DFT results

compound	symmetry	system	functional	result
Ag2Ge2Sb2Se5S	Pc	-	r²SCAN	V/N 25.1 Å³ per atom
Nb2MoB6	R-3m, No. 166	-	r²SCAN	V/N 9.1 Å³ per atom
monoclinic strontium orthosilicate	-	temperature: 300	Boltzmann equation in the hybrid HSE06	mean phonon thermal conductivity at 300 K from Boltzmann transport with the HSE06 hybrid functional 1.72 W/m-K; lattice contribution to the thermal conductivity at 300 K, minimized over direction (Boltzmann equation, HSE06 hybrid functional) 1.44 W/m-K; κL,max/κL,min at 300 K (HSE06, BTE) 1.46; mean ratio of phonon linewidth to phonon frequency at 300 K from the Boltzmann equation with HSE06 force constants 3.50 %; relative coherence contribution to the lattice thermal conductivity at 300 K (BTE, HSE06) 25.00 %
ordered Mg0.8Hg0.2Te	P63mc, No. 186	-	r²SCAN+rVV10	V/N 33.7 Å³ per atom
Te7S2	C2, No. 5	temperature: 300, bands: hse06, carriers: holes, doping: 19	strained cells' levels (r²SCAN, without spin-orbit coupling)	valence-band deformation potential 2.9 eV
BeSiO3	C222, No. 21	-	r²SCAN	V/N 9.1 Å³ per atom
NbO	Pm-3m	-	anisotropic Eliashberg theory in r²SCAN	r2SCAN superconducting critical temperature from the anisotropic Eliashberg equations with any spin–orbit coupling (SOC) correction applied 3.2 K
ordered ZnTe0.8Se0.2	P3m1, No. 156	-	r²SCAN+rVV10	B0 54 GPa